crystal, space group, system, functional, remark, result
"β-Ga2O3 film (C2/m phase, (100) orientation, free-standing, 6 cation layers)", -, "indexed with a = 12.2 Å, b = 3.0 Å, c = 5.8 Å, (2×1) surface cell, unpassivated", r2SCAN on r2SCAN+rVV10 geometries, not checked against measurements, surface energy σ (mean of both faces) 0.7 J/m^2; energy relative to the bulk β (C2/m) phase 124.2 meV per cation; abs(E_vac(top face) − E_vac(bottom face)) 0.00 eV
the gas-phase reaction SnH3Br → SnH2 + HBr, -, -, PBE0-D3(BJ), not checked against measurements; the saddle lies below the separated products, "ΔH^‡(298 K), single step 177.8 kJ mol⁻¹; activation entropy ΔS‡ at T = 298 K and p = 1 bar for a single step 14 J/(mol K)"
gaseous HNEtMe, -, name: ethylmethylamine, ωB97M-V//ωB97X-D3(BJ), -, N(2p) character of the hole left by vertical ionisation 71 %; H(1s) character of the hole left by vertical ionisation 19 %; N(2s) character of the hole left by vertical ionisation 5 %; C(2p) character of the hole left by vertical ionisation 5 %; root-mean-square (RMS) radius of the orbital from which the electron is removed in vertical ionization 1.4 angstrom
the reaction Ta(NH2)F3* → Ta(HF)(NH)F2* on N-terminated ε-TaN(10-11), -, -, RPBE//rev-vdW-DF2, this method puts whole depositions too far uphill, "reaction energy E_rxn, non-interacting separate adsorbates 1.31 eV"
4H-SiC, P6_3mc, "Hg at the Si position (Hg_Si), most stable configuration of each charge state", hybrid DFT (HSE06), not checked against measurements, double acceptor level (-/2-) above E_v 1.63 eV; pressure coefficient of the energy separation from the VBM up to the (-1/-2) level 5 meV/GPa; pressure derivative of the (-1/-2) level depth below the conduction-band minimum -2 meV/GPa
O interstitial defect in a low-density amorphous InGaZnO4 network (4.75 g cm⁻³), -, "at a site where it rests at charge 0 as a peroxide ion, with O bonded to Ga at 1.89 Å, In at 2.15 Å, and O bonded to Zn at 2.05 Å, In at 2.22 Å, Fermi level at the conduction band minimum, against ½O2", DFT (r2SCAN), "a learned potential made the glass; not checked against measurements, and a related check on crystals missed; a single hole may be bound too weakly; one site in one model; includes a lasting rearrangement of the glass; a lower form of another sort isn't counted", E_f (q = -1) 0.01 eV
the reaction cyclo[C(CH2)CHCHCHCH]* → cyclo[C(CH2)CCHCHCH]* + H* on Pt(111), -, -, r2SCAN+rVV10//rev-vdW-DF2, the same calculation in rev-vdW-DF2 missed its lab check, "intrinsic activation energy of the surface step, from the adsorbed reactant 1.42 eV; energy of the activated complex relative to the reactant in the gas phase -2.54 eV"
gaseous BiMe2(OiPr), -, -, PBE0-D3(BJ), -, "shortest centre–ligand Bi–C bond length 2.232 angstrom; maximum Bi-C distance between the central atom and its ligands 2.243 angstrom; coordination bond length Bi-O, central atom to ligand 2.085 angstrom; partial charge on the central Bi from IAO population analysis 0.97 e; QTAIM charge on the central Bi 1.22 e"
N on O's site in amorphous In-Ga-Zn oxide (In:Ga:Zn = 2:1:2), -, "at an O site originally bonded to Ga at 1.82 Å, In at 2.17 Å, In at 2.27 Å, In at 2.31 Å", HISS, "a learned potential made the glass; not checked against measurements, and a related check on crystals missed; one site in one model", transition level (+/-) below E_c 1.56 eV; transition level (+/-) above E_v 1.67 eV
"hydroxylated monoclinic HfO2(-111), with 2.3 terminal OH and 2.3 bridging OH per nm²", -, "I atom (bonded to Hf, and to Hf of the surface; one of 3 alike) of intact adsorbed HfI4, coverage 0.76 per nm²", HSE06 ΔSCF on r2SCAN+rVV10 geometries, "not checked against measurements; at best metastable, as a reacted form is lower; a bond of the surface opens", "E_B(I 3d5/2) − E_B(I 3d5/2, I bonded to Hf in HfI4 gas) -1.57 eV"
gas-phase reaction PMe2(NHMe) → PMe2 + NHMe, -, -, CCSD(T)//PBE0-D3(BJ), not checked against measurements, BDE at 298 K 314.2 kJ mol⁻¹
TiO2 in the α-PbO2 structure with 3 Ti replaced by Sn in a cell of 8 formula units, -, "one SQS supercell, lattice and ions fully relaxed", DFT-PBEsol, the same calculation in r2SCAN+rVV10 missed its lab check; these methods wrongly put other TiO2 phases below rutile; the α-PbO2-type cell's phonons weren't tested, energy difference ΔE relative to the rutile structure -23.7 meV per formula unit
HN(CH3)2 on the mixed cobalt/silicon-terminated CoSi2 (110) surface, -, -, detailed balance with unit sticking on rev-vdW-DF2, this method missed its lab check on binding energies, base-10 logarithm of the desorption rate constant in s⁻¹ at 200 °C 5.0; base-10 logarithm of the desorption rate constant in s⁻¹ at 300 °C 7.1; base-10 logarithm of the desorption rate constant in s⁻¹ at 400 °C 8.5
the reaction Ti(NH2)I3* → TiI3* + NH2* on N/Ti-terminated TiN(100), -, -, optB88-vdW//rev-vdW-DF2, this method puts whole depositions too far uphill, "reaction energy E_rxn, non-interacting separate adsorbates 1.50 eV"
amorphous In-Ga-O with In:Ga = 2:1, -, "O atom (bonded to 3 In; 2.56 Å from the defect) at an O vacancy holding two H (charge +2; as one H on metal and a hydroxyl; the missing O was bonded to 4 In; nearest metals In at 2.1 Å, In at 2.2 Å, In at 2.3 Å, In at 2.6 Å and In at 3.6 Å)", LAK on r2SCAN geometries, such values missed their lab check; a learned potential made the glass, ¹⁷O quadrupolar coupling constant C_Q 5.17 MHz
"Si-substituted Pbca ZrO2 (antipolar orthorhombic), Si/(all cations) = 6.25%", -, "Zr30Si2O64 SQS supercell, one configuration, matched to the polar phase's (111) plane at -1% biaxial strain, own lowest-energy orientation", DFT (LDA), not checked against measurements, smallest pseudocubic lattice constant 4.968 angstrom; intermediate edge length of the pseudocubic cell 5.000 angstrom; maximum pseudocubic lattice parameter 5.168 angstrom